At the GW (G0W0@r2SCAN) level, β-Al$_2$Ca$_3$N$_4$ shows a calculated band gap of 4.43 eV.

At the TASK level, TaCuRb$_2$Te$_4$ (space group Fddd, #70) shows a calculated band gap of 1.57 eV.

At the HSE level, GaVO4 (space group I-4) shows a calculated band gap of 5.27 eV.

At the GW (G0W0@r2SCAN) level, Al$_5$Sc$_3$O$_{12}$ (space group Ia$\bar{3}$d, #230) shows a calculated band gap of 7.03 eV.

At the HSE level, HgCu$_2$GeTe$_3$Se (space group Cm, #8) shows a calculated band gap of 0.29 eV.

At the evGW0 level, InAlN2 (space group Pmc21) shows a calculated band gap of 2.94 eV. As measured, Al0.5In0.5N (alloy, wurtzite, P63mc) has an optical gap of 2.56 eV (film, sputtered on sapphire, degenerate n-type 10^20-10^21 cm-3, Burstein-Moss shifted).

According to DD-RSH-CAM with spin-orbit coupling, BaSiTeO$_6$ (space group P312, #149) has a calculated band gap of 7.34 eV.

According to HSE, W$_2$SeS$_3$ (space group P3m1, #156) has a calculated band gap of 1.42 eV.

According to HSE, Al$_2$EuS$_4$ (space group Cccm, #66) has a calculated band gap of 3.19 eV.

At the HSE level, GaAg$_2$TlSe$_4$ (space group I$\bar{4}$, #82) shows a calculated band gap of 0.65 eV.

At the HSE level, ZnMgTe$_2$ (space group Pmn2$_1$, #31) shows a calculated band gap of 2.70 eV.

At the G0W0 with spin-orbit coupling level, Zn2TeS (space group I-42d) shows a calculated band gap of 2.69 eV. Measurements on ZnS0.5Te0.5 (alloy) find a band gap of 2.36 eV.